Computed values

compound	symmetry	system	theory	E$_{vac}$ − E$_{F}$ [eV]
Y6Ru5Ag	-	(001) film, about 7 Å thick ({110} on the underlying cubic axes), with Os for the outermost Ru	DFT-LDA	3.6
cerium gallate (100) surface	Pnma	5.5 Å film	DFT (PBEsol)	2.7
LaNi2Ga	P63/mmc	(10-10) surface, 10.8 Å film	DFT (PBEsol)	3.5
Zr4RuRh	P4/mmm	(110) surface, 4.6 Å film	rMS-RPBEl	3.6